Calculated properties

[AMSET without the carriers' screening of phonons (r2SCAN's bands fitted to HSE06's, with spin-orbit coupling)] tetragonal MgP2 [I4_122]: share of polar phonons in the pure crystal's scattering of electrons at 600 K = 98 %, ratio of the best axis's peak power factor with electrons at 600 K by AMSET to the worst axis's at that doping = 2.6, peak power factor with electrons at 600 K by AMSET along the best axis = 24.8 μW/(cm K²), conductivity with 10¹⁹ electrons per cm³ at 600 K by AMSET = 114 S/cm, mobility with 10¹⁹ electrons per cm³ at 600 K by AMSET = 71 cm²/(V s)
[AMSET without the carriers' screening of phonons (r2SCAN's bands fitted to HSE06's, with spin-orbit coupling)] tetragonal Si2BP [I-42d]: share of polar phonons in the pure crystal's scattering of electrons at 600 K = 69 %, ratio of the best axis's peak power factor with electrons at 600 K by AMSET to the worst axis's at that doping = 3.3, peak power factor with electrons at 600 K by AMSET along the best axis = 58.7 μW/(cm K²), conductivity with 10¹⁹ electrons per cm³ at 600 K by AMSET = 202 S/cm, mobility with 10¹⁹ electrons per cm³ at 600 K by AMSET = 126 cm²/(V s)
[AMSET without the carriers' screening of phonons (r2SCAN's bands fitted to HSE06's, with spin-orbit coupling)] rhombohedral HgZnSeS [R3m]: share of polar phonons in the pure crystal's scattering of electrons at 600 K = 96 %, ratio of the best axis's peak power factor with electrons at 600 K by AMSET to the worst axis's at that doping = 1.1, peak power factor with electrons at 600 K by AMSET along the best axis = 3.8 μW/(cm K²), conductivity with 10¹⁹ electrons per cm³ at 600 K by AMSET = 194 S/cm, mobility with 10¹⁹ electrons per cm³ at 600 K by AMSET = 121 cm²/(V s)
[AMSET without the carriers' screening of phonons (r2SCAN's bands fitted to HSE06's, with spin-orbit coupling)] orthorhombic MgHg2Se3 [Imm2]: share of polar phonons in the pure crystal's scattering of electrons at 600 K = 98 %, ratio of the best axis's peak power factor with electrons at 600 K by AMSET to the worst axis's at that doping = 1.1, peak power factor with electrons at 600 K by AMSET along the best axis = 3.2 μW/(cm K²), conductivity with 10¹⁹ electrons per cm³ at 600 K by AMSET = 191 S/cm, mobility with 10¹⁹ electrons per cm³ at 600 K by AMSET = 119 cm²/(V s)
[AMSET without the carriers' screening of phonons (r2SCAN's bands fitted to HSE06's, with spin-orbit coupling)] tetragonal Cd5TeS4 [I-4m2]: share of polar phonons in the pure crystal's scattering of electrons at 600 K = 96 %, ratio of the best axis's peak power factor with electrons at 600 K by AMSET to the worst axis's at that doping = 1.1, peak power factor with electrons at 600 K by AMSET along the best axis = 3.7 μW/(cm K²), conductivity with 10¹⁹ electrons per cm³ at 600 K by AMSET = 126 S/cm, mobility with 10¹⁹ electrons per cm³ at 600 K by AMSET = 79 cm²/(V s)
[AMSET without the carriers' screening of phonons (r2SCAN's bands fitted to HSE06's, with spin-orbit coupling)] orthorhombic RbAs [P2_12_12_1]: share of polar phonons in the pure crystal's scattering of electrons at 600 K = 96 %, ratio of the best axis's peak power factor with electrons at 600 K by AMSET to the worst axis's at that doping = 9.8, peak power factor with electrons at 600 K by AMSET along the best axis = 6.9 μW/(cm K²), conductivity with 10¹⁹ electrons per cm³ at 600 K by AMSET = 17 S/cm, mobility with 10¹⁹ electrons per cm³ at 600 K by AMSET = 10 cm²/(V s)
[AMSET without the carriers' screening of phonons (r2SCAN's bands fitted to HSE06's, with spin-orbit coupling)] sulvanite-type Cu3VTe4: share of polar phonons in the pure crystal's scattering of electrons at 600 K = 92 %, ratio of the best axis's peak power factor with electrons at 600 K by AMSET to the worst axis's at that doping = 1.0, peak power factor with electrons at 600 K by AMSET along the best axis = 56.0 μW/(cm K²), conductivity with 10¹⁹ electrons per cm³ at 600 K by AMSET = 37 S/cm, mobility with 10¹⁹ electrons per cm³ at 600 K by AMSET = 23 cm²/(V s)
[AMSET without the carriers' screening of phonons (r2SCAN's bands fitted to HSE06's, with spin-orbit coupling)] tetragonal Li2InAlSe4 [I-4]: share of polar phonons in the pure crystal's scattering of electrons at 600 K = 97 %, ratio of the best axis's peak power factor with electrons at 600 K by AMSET to the worst axis's at that doping = 1.5, peak power factor with electrons at 600 K by AMSET along the best axis = 3.1 μW/(cm K²), conductivity with 10¹⁹ electrons per cm³ at 600 K by AMSET = 47 S/cm, mobility with 10¹⁹ electrons per cm³ at 600 K by AMSET = 29 cm²/(V s)
[AMSET without the carriers' screening of phonons (r2SCAN's bands fitted to HSE06's, with spin-orbit coupling)] HgIn2S4 [Fd-3m]: share of polar phonons in the pure crystal's scattering of electrons at 600 K = 98 %, ratio of the best axis's peak power factor with electrons at 600 K by AMSET to the worst axis's at that doping = 1.0, peak power factor with electrons at 600 K by AMSET along the best axis = 3.1 μW/(cm K²), conductivity with 10¹⁹ electrons per cm³ at 600 K by AMSET = 175 S/cm, mobility with 10¹⁹ electrons per cm³ at 600 K by AMSET = 110 cm²/(V s)
[AMSET without the carriers' screening of phonons (r2SCAN's bands fitted to HSE06's, with spin-orbit coupling)] hexagonal AlTe [P6_3/mmc]: share of polar phonons in the pure crystal's scattering of electrons at 600 K = 79 %, ratio of the best axis's peak power factor with electrons at 600 K by AMSET to the worst axis's at that doping = 1.5, peak power factor with electrons at 600 K by AMSET along the best axis = 36.2 μW/(cm K²), conductivity with 10¹⁹ electrons per cm³ at 600 K by AMSET = 75 S/cm, mobility with 10¹⁹ electrons per cm³ at 600 K by AMSET = 47 cm²/(V s)
[AMSET without the carriers' screening of phonons (r2SCAN's bands fitted to HSE06's, with spin-orbit coupling)] tetragonal Ba2ZnN2 [I4/mmm]: share of polar phonons in the pure crystal's scattering of electrons at 600 K = 96 %, ratio of the best axis's peak power factor with electrons at 600 K by AMSET to the worst axis's at that doping = 3.2, peak power factor with electrons at 600 K by AMSET along the best axis = 12.7 μW/(cm K²), conductivity with 10¹⁹ electrons per cm³ at 600 K by AMSET = 10 S/cm, mobility with 10¹⁹ electrons per cm³ at 600 K by AMSET = 6 cm²/(V s)
[AMSET without the carriers' screening of phonons (r2SCAN's bands fitted to HSE06's, with spin-orbit coupling)] monoclinic BaIn2As2 [P2/m]: share of polar phonons in the pure crystal's scattering of electrons at 600 K = 97 %, ratio of the best axis's peak power factor with electrons at 600 K by AMSET to the worst axis's at that doping = 4.7, peak power factor with electrons at 600 K by AMSET along the best axis = 9.0 μW/(cm K²), conductivity with 10¹⁹ electrons per cm³ at 600 K by AMSET = 253 S/cm, mobility with 10¹⁹ electrons per cm³ at 600 K by AMSET = 158 cm²/(V s)
[AMSET without the carriers' screening of phonons (r2SCAN's bands fitted to HSE06's, with spin-orbit coupling)] monticellite (CaMgSiO4) [Pnma]: share of polar phonons in the pure crystal's scattering of electrons at 600 K = 99 %, ratio of the best axis's peak power factor with electrons at 600 K by AMSET to the worst axis's at that doping = 1.1, peak power factor with electrons at 600 K by AMSET along the best axis = 1.5 μW/(cm K²), conductivity with 10¹⁹ electrons per cm³ at 600 K by AMSET = 16 S/cm, mobility with 10¹⁹ electrons per cm³ at 600 K by AMSET = 10 cm²/(V s)
[AMSET without the carriers' screening of phonons (r2SCAN's bands fitted to HSE06's, with spin-orbit coupling)] chalcopyrite ZnSnP2, temperature: 600, bands: hse06, carriers: electrons, doping: 19: share of polar phonons in the pure crystal's scattering of electrons at 600 K = 89 %, rate at which polar phonons scatter electrons in the pure crystal at 600 K = 17.1 per ps, conductivity with 10¹⁹ electrons per cm³ at 600 K by AMSET = 407 S/cm, Seebeck coefficient with 10¹⁹ electrons per cm³ at 600 K by AMSET = -218 μV/K
[AMSET without the carriers' screening of phonons (r2SCAN's bands fitted to HSE06's, with spin-orbit coupling)] B3 AlAs: share of polar phonons in the pure crystal's scattering of electrons at 600 K = 87 %, ratio of the best axis's peak power factor with electrons at 600 K by AMSET to the worst axis's at that doping = 1.0, peak power factor with electrons at 600 K by AMSET along the best axis = 26.2 μW/(cm K²), conductivity with 10¹⁹ electrons per cm³ at 600 K by AMSET = 123 S/cm, mobility with 10¹⁹ electrons per cm³ at 600 K by AMSET = 77 cm²/(V s)
[AMSET without the carriers' screening of phonons (r2SCAN's bands fitted to HSE06's, with spin-orbit coupling)] ZnSc2Se4 [Fd-3m]: share of polar phonons in the pure crystal's scattering of electrons at 600 K = 100 %, ratio of the best axis's peak power factor with electrons at 600 K by AMSET to the worst axis's at that doping = 1.0, peak power factor with electrons at 600 K by AMSET along the best axis = 4.0 μW/(cm K²), conductivity with 10¹⁹ electrons per cm³ at 600 K by AMSET = 70 S/cm, mobility with 10¹⁹ electrons per cm³ at 600 K by AMSET = 43 cm²/(V s)
[AMSET without the carriers' screening of phonons (r2SCAN's bands fitted to HSE06's, with spin-orbit coupling)] monoclinic AsS2 [P2_1]: share of polar phonons in the pure crystal's scattering of electrons at 600 K = 92 %, ratio of the best axis's peak power factor with electrons at 600 K by AMSET to the worst axis's at that doping = 25.2, peak power factor with electrons at 600 K by AMSET along the best axis = 27.8 μW/(cm K²), conductivity with 10¹⁹ electrons per cm³ at 600 K by AMSET = 19 S/cm, mobility with 10¹⁹ electrons per cm³ at 600 K by AMSET = 12 cm²/(V s)
[AMSET without the carriers' screening of phonons (r2SCAN's bands fitted to HSE06's, with spin-orbit coupling)] orthorhombic Y3GaS6 [Cmc2_1]: share of polar phonons in the pure crystal's scattering of electrons at 600 K = 98 %, ratio of the best axis's peak power factor with electrons at 600 K by AMSET to the worst axis's at that doping = 2.6, peak power factor with electrons at 600 K by AMSET along the best axis = 10.6 μW/(cm K²), conductivity with 10¹⁹ electrons per cm³ at 600 K by AMSET = 9 S/cm, mobility with 10¹⁹ electrons per cm³ at 600 K by AMSET = 5 cm²/(V s)
[AMSET without the carriers' screening of phonons (r2SCAN's bands fitted to HSE06's, with spin-orbit coupling)] 1T-SnS2: share of polar phonons in the pure crystal's scattering of electrons at 600 K = 91 %, ratio of the best axis's peak power factor with electrons at 600 K by AMSET to the worst axis's at that doping = 4.3, peak power factor with electrons at 600 K by AMSET along the best axis = 23.8 μW/(cm K²), conductivity with 10¹⁹ electrons per cm³ at 600 K by AMSET = 33 S/cm, mobility with 10¹⁹ electrons per cm³ at 600 K by AMSET = 20 cm²/(V s)
[AMSET without the carriers' screening of phonons (r2SCAN's bands fitted to HSE06's, with spin-orbit coupling)] defect chalcopyrite ZnIn2Se4: share of polar phonons in the pure crystal's scattering of electrons at 600 K = 97 %, ratio of the best axis's peak power factor with electrons at 600 K by AMSET to the worst axis's at that doping = 1.2, peak power factor with electrons at 600 K by AMSET along the best axis = 4.3 μW/(cm K²), conductivity with 10¹⁹ electrons per cm³ at 600 K by AMSET = 131 S/cm, mobility with 10¹⁹ electrons per cm³ at 600 K by AMSET = 82 cm²/(V s)
[AMSET without the carriers' screening of phonons (r2SCAN's bands fitted to HSE06's, with spin-orbit coupling)] PbLa2Te4 [I-42d]: share of polar phonons in the pure crystal's scattering of electrons at 600 K = 99 %, ratio of the best axis's peak power factor with electrons at 600 K by AMSET to the worst axis's at that doping = 5.1, peak power factor with electrons at 600 K by AMSET along the best axis = 9.4 μW/(cm K²), conductivity with 10¹⁹ electrons per cm³ at 600 K by AMSET = 15 S/cm, mobility with 10¹⁹ electrons per cm³ at 600 K by AMSET = 9 cm²/(V s)
[r²SCAN] rhombohedral ZnAlSbTe [R3m], temperature: 600, carriers: electrons, doping: 19: share of polar phonons in the pure crystal's scattering of electrons at 600 K = 90 %, rate at which polar phonons scatter electrons in the pure crystal at 600 K = 33.1 per ps, electrons' deformation potential = 4.1 eV, electronic permittivity, as AMSET was given it = 9.0
[r²SCAN] chalcopyrite CuGaTe2 [I-42d], temperature: 600, carriers: electrons, doping: 19: share of polar phonons in the pure crystal's scattering of electrons at 600 K = 83 %, rate at which polar phonons scatter electrons in the pure crystal at 600 K = 19.0 per ps, conductivity with 10¹⁹ electrons per cm³ at 600 K by AMSET = 333 S/cm, electrons' deformation potential = 7.0 eV, electronic permittivity, as AMSET was given it = 11.7, static permittivity, as AMSET was given it = 13.5
[AMSET without the carriers' screening of phonons (r2SCAN's bands fitted to HSE06's, with spin-orbit coupling)] wurtzite-stannite Cu2CdGeS4 [Pmn21]: share of polar phonons in the pure crystal's scattering of electrons at 600 K = 93 %, ratio of the best axis's peak power factor with electrons at 600 K by AMSET to the worst axis's at that doping = 1.2, peak power factor with electrons at 600 K by AMSET along the best axis = 6.4 μW/(cm K²), conductivity with 10¹⁹ electrons per cm³ at 600 K by AMSET = 158 S/cm, mobility with 10¹⁹ electrons per cm³ at 600 K by AMSET = 98 cm²/(V s)